crystal; symmetry; case; theory; result
YScSe2O6F2; Pm; +0.8% biaxial strain in the (010) plane; r2SCAN meta-GGA; "d_max from Y to its first coordination shell 2.366 Å; ε_zz (z normal to the (010) plane) -0.242 %"
Y-Ir compound Y₃Ir; Cmcm; under an applied pressure of 6 GPa; r2SCAN meta-GGA; "d_max from Y to its first coordination shell 2.858 Å; (V − V_0)/V_0 -8.460 %"
Y-Pt-Al compound Y₂Pt₆Al; C2/m; ε_biax = -0.75% in the (001) plane; r2SCAN meta-GGA; "d_max from Y to its first coordination shell 3.729 Å; ε_zz (z normal to the (001) plane) 0.737 %"
yttrium indium oxide (Y₄In₂O); P2₁/m; ε_biax = -2% in the (001) plane; r2SCAN meta-GGA; "d_max from Y to its first coordination shell 2.211 Å; ε_zz (z normal to the (001) plane) 1.559 %"